Computed values

TiSi (Pnma), Zn on Si's site | RPBE on r2SCAN geometries (remark: not checked against measurements) | solution energy of Zn relative to bulk Zn and bulk Si: 1.11 eV
cubic ruthenium monosilicide (RuSi) (No. 221), indium substitutional on ruthenium, rich limits from the elemental reference phases or the onset of spontaneous vacancy formation, neglecting secondary compound phases | RPBE on r2SCAN geometries (remark: not checked against measurements; may not be converged with the cell's size) | solution energy of In under Ru-rich conditions, relative to bulk In: 4.48 eV | solution energy of In under Si-rich conditions, relative to bulk In: 4.01 eV
IrSi (Pnma), Ti on Si's site, rich limits set by the pure elements or spontaneous vacancies, ignoring other compounds | optB86b-vdW on r2SCAN geometries (remark: not checked against measurements) | solution energy of Ti under Ir-rich conditions, relative to bulk Ti: -0.94 eV | solution energy of Ti under Si-rich conditions, relative to bulk Ti: 0.35 eV
amorphous GeSe2, one H2 molecule, at one cell's lowest site, centred 3.24 Å from the nearest atom of the undisturbed glass, closest contact H to Se 3.01 Å | PBE0-D3(BJ) on r2SCAN+rVV10 geometries (remark: not checked against measurements; a learned potential made the glass) | E(host + dissolved gas) − E(host) − E(free gas): -0.16 eV
orthorhombic nickel monosilicide (NiSi) (No. 62), cadmium substitutional on silicon | DFT-r2SCAN (remark: not checked against measurements) | solution energy of Cd relative to bulk Cd and bulk Si: 1.55 eV
orthorhombic dinickel silicide (Ni2Si) (No. 62), manganese substitutional on nickel, most favorable crystallographically distinct site, rich conditions limited only by the pure elements or spontaneous vacancies, no other intermetallics or compounds included | PBEsol on r2SCAN geometries (remark: not checked against measurements) | solution energy of Mn under Ni-rich conditions, relative to bulk Mn: 0.80 eV | solution energy of Mn under Si-rich conditions, relative to bulk Mn: -0.14 eV
an extra Ta atom in amorphous In2O3, charge +5, Fermi level at mid-gap, mean over cells' lowest sites | HSE06 on r2SCAN geometries (remark: not checked against measurements; a learned potential made the glass) | solution energy relative to a free Ta atom: -18.30 eV
trigonal Ni2Al3 (No. 164), cobalt substitutional on aluminum, lowest-energy inequivalent site | DFT-r2SCAN (remark: not checked against measurements) | solution energy of Co relative to bulk Co and bulk Al: 1.77 eV
Ta2C (P-3m1), Rh on C's site | PBEsol on r2SCAN geometries (remark: not checked against measurements) | solution energy of Rh relative to bulk Rh and diamond: 6.32 eV
Mo3Al (Pm-3n), Cr on Al's site, rich limits set by the pure elements or spontaneous vacancies, ignoring other compounds | PBEsol on r2SCAN geometries (remark: not checked against measurements) | solution energy of Cr under Mo-rich conditions, relative to bulk Cr: 0.85 eV | solution energy of Cr under Al-rich conditions, relative to bulk Cr: 1.80 eV
cubic purple plague (AuAl2) (No. 225), V_Al–Br complex, Br coordinated by 4 Au and 6 Al, vacancy formation energy included, Br referenced to Br2 gas and removed Al to elemental Al | DFT-r2SCAN (remark: not checked against measurements) | heat of solution without zero-point correction: 2.34 eV | E_sol (with ZPE): 2.35 eV
excess Sb atom in non-crystalline Ru50Ta50, relaxation started from the biggest holes in the network, averaged over sites | DFT-r2SCAN (remark: not checked against measurements; a learned potential made the glass) | solution energy relative to bulk Sb: 0.47 eV | insertion energy at the transition state of the easiest hop, with respect to bulk Sb: 2.14 eV
single Y interstitial in amorphous sp² BN, q = +1, E_F = E_g/2 above the VBM, average of the lowest-energy sites of all cells | DFT-r2SCAN (remark: not checked against measurements; the glass is a bond-switching model; the glass settled further in some cells) | solution energy relative to bulk Y: -2.06 eV | solution energy relative to a free Y atom: -6.17 eV
excess Ni atom in non-crystalline HfSiO4, q = -1, E_F = E_g/2 above the VBM, average of the lowest-energy sites of all cells | HSE06 on r2SCAN geometries (remark: not checked against measurements; a learned potential made the glass) | solution energy relative to a free Ni atom: 0.05 eV
an extra Ga atom in amorphous SiO2 with one OH group to six Si, charge 0, mean over cells' lowest sites | r2SCAN+rVV10 on r2SCAN geometries (remark: not checked against measurements; the glass is a bond-switching model) | solution energy relative to bulk Ga: 1.63 eV | solution energy relative to a free Ga atom: -1.40 eV
hexagonal vanadium nitride (VN) (No. 187), rhodium substitutional on nitrogen | RPBE on r2SCAN geometries (remark: not checked against measurements; may not be converged with the cell's size) | dissolution energy of Rh with bulk Rh and N2 as reference states: 8.26 eV
excess Rh atom in non-crystalline AlN, q = 0, ensemble mean over amorphous models, lowest-energy site in each | r2SCAN+rVV10 on r2SCAN geometries (remark: not checked against measurements; a learned potential made the glass) | solution energy relative to bulk Rh: 1.66 eV | solution energy relative to a free Rh atom: -4.13 eV
orthorhombic molybdenum mononitride (MoN) (No. 62), iron substitutional on nitrogen, rich limits from the elemental reference phases or the onset of spontaneous vacancy formation, neglecting secondary compound phases | RPBE on r2SCAN geometries (remark: not checked against measurements; the perfect host can distort, which makes this less sure) | solution energy of Fe under Mo-rich conditions, relative to bulk Fe: 3.87 eV | solution energy of Fe under N-rich conditions, relative to bulk Fe: 4.30 eV
cubic ScAl (No. 221), platinum substitutional on aluminum, rich limits from the elemental reference phases or the onset of spontaneous vacancy formation, neglecting secondary compound phases | RPBE on r2SCAN geometries (remark: not checked against measurements) | solution energy of Pt under Sc-rich conditions, relative to bulk Pt: -2.19 eV | solution energy of Pt under Al-rich conditions, relative to bulk Pt: -1.32 eV
amorphous-phase Sc2O3, one Ar atom, most favorable site in one cell, center to nearest glass atom 0.81 Å before insertion, shortest contact after insertion 2.64 Å for Ar–O | PBE0-D3(BJ) on r2SCAN+rVV10 geometries (remark: not checked against measurements; a learned potential made the glass; bonds of the glass change) | E(host + dissolved gas) − E(host) − E(free gas): 2.15 eV
ZrN (Fm-3m), O trapped at a vacancy of Zr, O next to 3 Zr and 4 N, including the vacancy's formation, O taken from H2O with release of H2, removed Zr referred to the pure element | r2SCAN+rVV10 on rescaled r2SCAN geometries (remark: not checked against measurements; a site further from the vacancy may bind it more) | heat of solution without zero-point correction: 4.25 eV | ΔE_sol (with r2SCAN ZPE correction): 4.05 eV
a-SiO2 (low density) containing one interstitial Ir atom, q = -1, E_F = E_g/2 above the VBM, average of the lowest-energy sites of all cells | DD-PBE0 on r2SCAN geometries (remark: not checked against measurements; the glass is a bond-switching model) | solution energy relative to a free Ir atom: 1.00 eV
cubic IrAl (No. 221), vanadium substitutional on iridium | PBEsol on r2SCAN geometries (remark: not checked against measurements) | solution energy of V relative to bulk V and bulk Ir: 1.36 eV
amorphous HfAl2O5, one Ar atom, at one cell's lowest site, centred 2.27 Å from the nearest atom of the undisturbed glass, closest contact Ar to O 2.67 Å | r2SCAN+rVV10 (remark: not checked against measurements; a learned potential made the glass) | E(host + dissolved gas) − E(host) − E(free gas): 1.07 eV | zero-point correction to the dissolution energy: 0.03 eV
cubic platinum dialuminide (PtAl2) (No. 225), oxygen interstitial, most stable configuration, O chemical potential from H2O (reactant) and H2 (product) | RPBE on rescaled r2SCAN geometries (remark: not checked against measurements; the lowest interstitial has a host atom off its site, which may take a high barrier to reach; in the undisturbed crystal it would dissolve less, bind to vacancies more strongly and perhaps move faster) | heat of solution without zero-point correction: 0.64 eV | ΔE_sol (with r2SCAN ZPE correction): 0.41 eV
hexagonal niobium nitride (NbN) (No. 187), tantalum interstitial | optB86b-vdW on r2SCAN geometries (remark: not checked against measurements; the whole cell distorts, so it may depend on the cell's size; it pushes an atom of Nb off its site) | solution energy of Ta relative to bulk Ta: 11.23 eV
cubic rhodium aluminide (RhAl) (No. 221), vanadium substitutional on aluminum, rich limits from the elemental reference phases or the onset of spontaneous vacancy formation, neglecting secondary compound phases | DFT-r2SCAN (remark: not checked against measurements) | solution energy of V under Rh-rich conditions, relative to bulk V: -0.45 eV | solution energy of V under Al-rich conditions, relative to bulk V: 1.34 eV
RhSi (Pnma), Mo on Rh's site, rich limits set by the pure elements or spontaneous vacancies, ignoring other compounds | optB86b-vdW on r2SCAN geometries (remark: not checked against measurements) | solution energy of Mo under Rh-rich conditions, relative to bulk Mo: 1.87 eV | solution energy of Mo under Si-rich conditions, relative to bulk Mo: 0.30 eV
NbSi2 (P6222), K on Nb's site | DFT-r2SCAN (remark: not checked against measurements) | solution energy of K relative to bulk K and bulk Nb: 7.41 eV
cubic niobium carbide (NbC) (No. 225), germanium substitutional on niobium, rich limits from the elemental reference phases or the onset of spontaneous vacancy formation, neglecting secondary compound phases | optB86b-vdW on r2SCAN geometries (remark: not checked against measurements) | solution energy of Ge under Nb-rich conditions, relative to bulk Ge: 3.34 eV | solution energy of Ge under C-rich conditions, relative to bulk Ge: 3.21 eV
tetragonal iridium oxide (IrO2) (No. 136), phosphorus interstitial, most stable site, P next to 3 O, host Ir displaced off the lattice sites, P taken from PH3 with release of H2 | r2SCAN+rVV10 on rescaled r2SCAN geometries (remark: not checked against measurements) | heat of solution without zero-point correction: 1.60 eV | ΔE_sol (with r2SCAN ZPE correction): 1.48 eV
tetragonal ditungsten nitride (W2N) (No. 141), nickel substitutional on tungsten | PBEsol on r2SCAN geometries (remark: not checked against measurements; the host's order may not be its lowest) | solution energy of Ni relative to bulk Ni and bulk W: 0.19 eV